Calculations on AbA CaC AbA CaC AbA-stacked 5-layer MoS$_{2}$ (stacking listed bottom to top, anions in uppercase) with optB86b-vdW (remark: not checked against measurements) yield a perpendicular separation of neighbouring atomic planes across the gap between layers 1 and 2 from the bottom of 3.035 Å, a perpendicular separation of neighbouring atomic planes across the gap between layers 2 and 3 from the bottom of 3.034 Å, a perpendicular separation of neighbouring atomic planes across the gap between layers 3 and 4 from the bottom of 3.034 Å and a perpendicular separation of neighbouring atomic planes across the gap between layers 4 and 5 from the bottom of 3.035 Å.
With rev-vdW-DF2, we obtain for a stack of α-In2Se3-type Ga2Se3 (fourfold side down), α-In2Se3-type Ga2Se3 (fourfold side up) and α-In2Se3-type Ga2Se3 (fourfold side up) (bottom to top) in AbBcA BaCcB CbAaC stacking (stacking listed bottom to top, anions in uppercase) (remark: not checked against measurements; rough, as the gap is nearly or fully closed) a perpendicular separation of neighbouring atomic planes across the gap between layers 1 and 2 from the bottom of 3.085 Å and a perpendicular separation of neighbouring atomic planes across the gap between layers 2 and 3 from the bottom of 3.203 Å.